Calculated properties

r²SCAN gives Mn2O6ReV (P21/c) a net magnetic moment μ of 0.60 μB/atom.